LAK gives C_O point defect in a-Al2O3 sandwiched by Ru(0001) contacts (in amorphous Al2O3, 8.7 Å from the outermost electrode layer at interface 1, site with 3 Al nearest neighbours, areal density 10.5×10¹³ cm⁻²) (remark: one site in one model; the defect moves or rebonds away from this site; includes another atom's leaving its site) a charge state at the electrode's Fermi level of 0.00 e, a number of Bader electrons that the electrode gains from the defect of 0.06 and a Bader charge of the C atom of -1.82 e.